DFT results

When In5 N8 Y3 (No. 35) (+2.4% biaxial strain in the (001) plane, other dimensions held) is calculated with rVV10, the electron effective mass is 0.15 m_e. We ran DFT-PBE on PbSi4C5 (I-4) (remark: doubtful) and found that its electron effective mass is 0.33 m_e. We ran DFT-PBE on La1 O6 Sc2 Y1 (No. 155) and found that its electron effective mass is 0.88 m_e. We ran TASK on F3 In1 (No. 221) and found that its electron effective mass is 0.47 m_e. We ran DFT-PBEsol on Al1 In1 N3 Sc1 (No. 156) (-0.75% uniaxial strain along [11-20]) (remark: doubtful) and found that its electron effective mass is 0.59 m_e. When B-Nb2O5 (-1.5% uniaxial strain along [100]) is calculated with mBJ, the electron effective mass is 1.34 m_e. Experimentally, unstrained Nb2O5 (phase not stated) has an electron mass of 3 m_e (density-of-states). When SnSi5C6 (Cm) (-3.6% biaxial strain in the (001) plane, other dimensions held) is calculated with DFT-r2SCAN, the electron effective mass is 0.36 m_e. We ran DFT-PBEsol on Al4 As1 Ga4 P7 (No. 156) (-1% uniaxial strain along [0001]) (remark: doubtful) and found that its electron effective mass is 0.33 m_e. When W4Se7Te (P3m1) (-3% biaxial strain in the (0001) plane) is calculated with PBE+D3(BJ), the electron effective mass is 0.39 m_e. When InGa3N4 (Cm) (+0.5% biaxial strain in the (100) plane) is calculated with DFT (LDA), the electron effective mass is 0.10 m_e. When Al3 As1 P1 Sb1 (No. 8) is calculated with DFT-PBE, the electron effective mass is 0.33 m_e. When I1 La1 O1 (No. 129) is calculated with revPBE, the electron effective mass is 0.86 m_e. We ran DFT (LDA) on Li5 P3 Ti1 (No. 15) and found that its electron effective mass is 0.58 m_e. We ran GLLB-SC on Ge3Si13 (Cm) and found that its electron effective mass is 0.28 m_e. We ran GFN1-xTB (tight binding) on Ge1 N8 Si5 (No. 6) (+3% biaxial strain in the (001) plane, other dimensions held) and found that its electron effective mass is 0.97 m_e. When Bi1 Hf1 K1 O6 Ti1 (No. 216) is calculated with DFT-r2SCAN (remark: doubtful), the electron effective mass is 0.30 m_e. When Ba1 Hf2 O6 Sr1 (No. 123) (-1% uniaxial strain along [110]) is calculated with DFT-PBE, the electron effective mass is 0.48 m_e. When CdZnSSe (P3m1) is calculated with LAK, the electron effective mass is 0.18 m_e. We ran mBJ on Ba1 O6 Sr1 Zr2 (No. 63) (-1.6% biaxial strain in the (001) plane) and found that its electron effective mass is 0.67 m_e. We ran DFT-PBEsol on Na2 Nb1 O6 Ta1 (No. 146) (-0.5% uniaxial strain along [0001]) and found that its electron effective mass is 0.68 m_e. When Ge1 O8 Ti3 (No. 3) is calculated with DFT-PBEsol, the electron effective mass is 1.52 m_e. When Cd3HgZn2S6 (Cm) is calculated with RPBE, the electron effective mass is 0.15 m_e. When InGaO3 (Cm) (-1% uniaxial strain along [010]) is calculated with DFT-r2SCAN, the electron effective mass is 0.21 m_e. We ran DFT (LDA) on GeC (P3m1) (-3% biaxial strain in the (0001) plane) and found that its electron effective mass is 0.66 m_e. We ran r2SCAN+D3(BJ) on S3 Se7 Sn5 (No. 8) and found that its electron effective mass is 0.32 m_e. We ran SCAN on ScGaN2 (P3m1) and found that its electron effective mass is 0.22 m_e. We ran rev-vdW-DF2 on BN (P-6m2) (remark: doubtful: the k-points may have missed a band edge, or a crossing of bands) and found that its electron effective mass is 0.85 m_e. We ran DFT (LDA) on YSc2In2N5 (P-1) and found that its electron effective mass is 0.44 m_e. When CdZnTe2 (Cm) (-1.5% biaxial strain in the (001) plane) is calculated with DFT-r2SCAN, the electron effective mass is 0.11 m_e. When Al3 In1 P4 (No. 6) (at 0.5 GPa) is calculated with DFT-PBEsol (remark: doubtful), the electron effective mass is 0.31 m_e. When Hg1 Pb1 Se2 (No. 156) is calculated with DFT-PBEsol, the electron effective mass is 0.13 m_e. When wurtzite AlP (No. 186) is calculated with PBE+D3, the electron effective mass is 0.33 m_e.